## In2Ga4AlP7 (space group #160)
TASK results
theoretical energy band gap: 2.07 eV

## Ce2GeBr2 (space group #164)
rev-vdW-DF2+SOC results
theoretical energy band gap: 0.00 eV

## ordered Hf0.5Ti0.5As0.5Sb0.5 (space group #186)
HSE12 results
theoretical energy band gap: 0.00 eV

## C10H12N2 (space group #14)
GW (G0W0 from r2SCAN) results
theoretical energy band gap: 6.52 eV

## HfTiSe2Te2 (space group P-3m1)
HSEsol results
theoretical energy band gap: 0.00 eV

## sodium hexafluoroaluminate (Na3AlF6) (space group #139), at a pressure of 15 GPa
LDA results
theoretical energy band gap: 5.63 eV

## Co4Pd3Mn2 (space group #12)
HSE06 results
theoretical energy band gap: 0.00 eV

## MgGaSiN3 (space group #9), biaxial ε_∥ = +2%, (001) plane
PBEsol results
theoretical energy band gap: 3.19 eV